Computed values

compound & system & functional & bond order (Wiberg) of the Si–O linkage to the departing fragment & partial charge on the central Si from IAO population analysis [e] & IAO partial charge of the leaving oxygen atom [e] & highest occupied MO energy [eV] & E_LUMO (possibly a diffuse state) [eV] \\
\hline
Si(OH)3–OC2H5 molecule in water & bond at the dash intact, prior to any attack & ωB97M-V/SMD//B3LYP-D4 & 0.74 & 1.95 & -0.77 & -10.734 & 0.693 \\